First-principles data

Within PBEsol on HSE06 geometries, manganese at the gallium position in InGaZnO4 (indium gallium zinc oxide) in P2/m, No. 10 (Ga and Zn ordered in rows, charge -1, spin 5/2, about Cs symmetry) is found to have a summed spin population Σρ(Ga) of 0.03 electrons, a summed spin population Σρ(In) of 0.02 electrons, a summed spin population Σρ(Mn) of 4.44 electrons, a summed spin population Σρ(O) of 0.46 electrons and a summed spin population Σρ(Zn) of 0.05 electrons.

Platinum at the gallium position in wurtzite gallium mononitride in P63mc, No. 186 (charge +1, spin 1, about Cs symmetry) was studied in HSE (remark: the ground state is unsure), where its summed spin population Σρ(Ga) equals 0.07 electrons, its summed spin population Σρ(N) equals 1.02 electrons and its summed spin population Σρ(Pt) equals 0.91 electrons.

Silicon at the gallium position neighboring zinc at the gallium position in monoclinic gallium sesquioxide (charge +1, spin 1/2, on the Ga site with 4 O at a mean 1.84 Å and the Ga site with 4 O at a mean 1.84 Å, about C1 symmetry) was studied in DD-PBE0 on HSE06 geometries, where its summed spin population Σρ(Ga) equals -0.02 electrons, its summed spin population Σρ(O) equals 1.02 electrons, its summed spin population Σρ(Si) equals 0.00 electrons and its summed spin population Σρ(Zn) equals 0.00 electrons.

Within PBEsol on HSE06 geometries, gallium at the indium position neighboring nitrogen at the oxygen position in bixbyite diindium trioxide (charge 0, spin 1/2, on the In site with 6 O at a mean 2.19 Å, about C1 symmetry) is found to have a summed spin population Σρ(Ga) of -0.01 electrons, a summed spin population Σρ(In) of 0.01 electrons, a summed spin population Σρ(N) of 0.74 electrons and a summed spin population Σρ(O) of 0.26 electrons.

Ga on Zr's site next to Ta on Zr's site in monoclinic ZrO2 in P21/c (charge +1, spin 1/2, about C1 symmetry) was studied in DD-PBE0 on HSE06 geometries (remark: a lower, rearranged state exists), where its summed spin population Σρ(Ga) equals -0.01 electrons, its summed spin population Σρ(O) equals 1.03 electrons, its summed spin population Σρ(Ta) equals 0.00 electrons and its summed spin population Σρ(Zr) equals -0.03 electrons.

Si on Ga's site next to a vacancy of Ga in zinc-blende GaP in F-43m (charge +1, spin 3/2, about Cs symmetry) was studied in DD-PBE0 on HSE06 geometries (remark: the ground state is unsure), where its summed spin population Σρ(Ga) equals 0.25 electrons, its summed spin population Σρ(P) equals 2.73 electrons and its summed spin population Σρ(Si) equals 0.02 electrons.

Within r2SCAN on HSE06 geometries, Ga on Si's site next to Se on Si's site in diamond cubic Si in Fd-3m (charge 0, spin 1/2, about C3v symmetry) (remark: probably depends on the cell's size) is found to have a summed spin population Σρ(Ga) of 0.02 electrons, a summed spin population Σρ(Se) of 0.03 electrons and a summed spin population Σρ(Si) of 0.95 electrons.